Simulation summary

1. H6AlO4I (space group C2/c), S substituting for I, 1 in 4: r2SCAN+D3(BJ)-ATM net spin magnetic moment per cell 1 Bohr magnetons, highest spin moment of any atom 0.606 Bohr magnetons
2. Sn5Ge3Si4 (space group P1), neutral Si vacancy (next to 2 Ge, 1 Si and 1 Sn), 24-atom cell, from the pure elements: MACE-MPA-0 (machine-learned potential) formation energy 0.63 eV
3. MgNi₂Ga (space group P4/mmm), (110) facet, 6.2 Å film: HSE06 calculated energy band gap 0.00 eV
4. La₅YSb₆ (space group C2/m), (010) facet, 13.6 Å film: r2SCAN E_surf 1.00 J/m2
5. K2PtCl6-type potassium hexachlorotitanate, (111) facet, 22.5 Å film: LDA E_vac − E_CBM 4.85 eV
6. CaPdMnGe2 (space group I-4m2), (100) surface, 8.3 Å film: PBEsol+DMFT largest persistent d-electron local moment in the paramagnet 3.625 Bohr magnetons, largest instantaneous d-shell moment m_inst 3.741 Bohr magnetons
7. SnGe2Si3N8 (space group R3m): DD-RSH-CAM calculated width of the largest electronic gap close to EF 4.395 eV, calculated E_gap (HOMO-LUMO) 4.395 eV
8. SrMnF₅ (space group C2/c), substitutional bromine on the fluorine site (site 1 of 3), 1 in 20: r2SCAN+rVV10 (remark: not the ground state) calculated width of the largest electronic gap close to EF 1.113 eV, calculated E_gap (HOMO-LUMO) 0.793 eV